Computed values

DFT-r2SCAN run on K₄SbTaO₆ (space group P3) (remark: doubtful) finished: hole mass (harmonic mean over directions) = 5.785 m_e
DFT-PBE run on AlB₅P₆ (space group Amm2) finished: calculated band gap = 0.00 eV